Compound & Space group & System & Theory & Remark & Result \\
\hline
Ge & - & Cu substitutional, μ_tot(q = -1) = 2 μB, μ_tot(q = -2) = 1 μB & HSE06 & the spin is unsure; from an extrapolated curve; such barriers missed their lab check, and real ones can be far lower & ΔE_b for electron capture, q = -1 (classical, from potential energy curves along the configuration coordinate) 0.30 eV; hole capture barrier E_b (classical, CCD, initial charge state q = -2) 0.87 eV \\
monoclinic HfO2 & P21/c, no. 14 & defect pair of La substituting for Hf and an O vacancy defect, oxygen site having 3 hafnium neighbours, mean distance 2.08 Å, excess of spin-up over spin-down worth 0 μB at charge -1 and 1 μB at charge -2 & HISS & such barriers missed their lab check, and real ones can be far lower & ΔE_b for electron capture, q = -1 (classical, from potential energy curves along the configuration coordinate) 0.08 eV; Marcus barrier for conduction-band electron capture by the -1 charge state 0.08 eV \\
corundum (Al2O3) & - & Pd substituting for Al, μ_tot(q = +1) = 0 μB, μ_tot(q = 0) = 1 μB & HSE06 & such barriers missed their lab check, and real ones can be far lower & hole capture barrier E_b (classical, CCD, initial charge state q = 0) 0.62 eV; Marcus barrier for hole capture in charge state 0 0.45 eV \\
diamond cubic Si & Fd-3m & Fe on Si's site, net spin 4 μB at charge 0 and 5 μB at charge -1 & DD-r2SCAN & the spin is unsure; from an extrapolated curve; such barriers missed their lab check, and real ones can be far lower & hole capture barrier E_b (classical, CCD, initial charge state q = -1) 0.48 eV \\